DFT results

LDA predicts that a Va_{Sc} (q = 0) center (site 3 of 3) in Sb1 Sc5 Te5 in P-1 (33 atoms per supercell) has an electronic density of states near the Fermi level (within about 0.4 eV) of 0.336 states/eV per atom. HISS gives a Va_{Ni} (q = 0) center (site 3 of 3) in In2 Ni3 Pd1 Zr2 in P-4m2 (32 atoms per supercell) an electronic density of states near the Fermi level (within about 0.4 eV) of 0.485 states/eV per atom. LDA gives a Va_{Ga} (q = 0) center (next to 1 Hf and 8 Ti) in ordered Hf0.5Ti1.5Ga in Pmc2_1 (24 atoms per supercell) an electronic density of states near the Fermi level (within about 0.4 eV) of 1.281 states/eV per atom. r2SCAN predicts that a Va_{Pd} (q = 0) center in Au1 P8 Pd3 in R-3 (24 atoms per supercell) has an electronic density of states near the Fermi level (within about 0.4 eV) of 0.331 states/eV per atom. LDA gives a Zr_{Ir} center in Ir1 Sn2 in Fm-3m (1 out of 8) an electronic density of states near the Fermi level (within about 0.4 eV) of 0.460 states/eV per atom. PBEsol predicts that an O_{i} (q = 0) center in La3 Sb2 Sn1 in Immm (30 atoms per supercell) has an electronic density of states near the Fermi level (within about 0.4 eV) of 0.574 states/eV per atom. HSE06+D3(BJ) predicts that Pt1 Se1 Te1 in P3m1 has an electronic density of states near the Fermi level (within about 0.4 eV) of 0.269 states/eV per atom. HSEsol gives a Sc_{Cu} (q = 0) center in Cu1 In1 Pd2 Sc4 in R-3m (32 atoms per supercell) an electronic density of states near the Fermi level (within about 0.4 eV) of 0.530 states/eV per atom. SG4 predicts that a Sn_{Si} center in Ca1 Ge1 Pd2 Si1 in I4mm (1 out of 5) has an electronic density of states near the Fermi level (within about 0.4 eV) of 0.509 states/eV per atom. rev-vdW-DF2 gives a Cu_{Mn} center in orthorhombic MnAl6 (1 out of 4) an electronic density of states near the Fermi level (within about 0.4 eV) of 0.353 states/eV per atom. TM predicts that an Ag_{i} (q = 0) center in Ag5 Cu2 in I4/mmm (35 atoms per supercell) has an electronic density of states near the Fermi level (within about 0.4 eV) of 0.278 states/eV per atom. PBEsol predicts that B3 Nb1 in C2/c has an electronic density of states near the Fermi level (within about 0.4 eV) of 0.243 states/eV per atom, a VRH shear modulus G of 199.5 GPa, a modulus of elasticity (Hill average) of 486.5 GPa and a Poisson's ratio νH in the Hill approximation of 0.219. r2SCAN+D3(BJ) gives a Va_{F} (q = 0) center (site 6 of 6) in Au1 F12 Sb2 in P-1 (30 atoms per supercell) (remark: doubtful: the average over energy may be far from the value at the Fermi level itself, and can even change the other way) an electronic density of states near the Fermi level (within about 0.4 eV) of 0.190 states/eV per atom. HSEsol predicts that a Ge_{Si} center in Co1 Si1 Zr1 in Pnma (12.5% Ge doping) has an electronic density of states near the Fermi level (within about 0.4 eV) of 0.449 states/eV per atom. AM05 gives Mn substituting for Ir in Nb3Ir in Pm-3n (1 in 8) an electronic density of states near the Fermi level (within about 0.4 eV) of 0.756 states/eV per atom. r2SCAN gives a K_{La} center (site 3 of 3) in Ba1 La5 Sb6 in C2/m (1 out of 15) an electronic density of states near the Fermi level (within about 0.4 eV) of 0.625 states/eV per atom.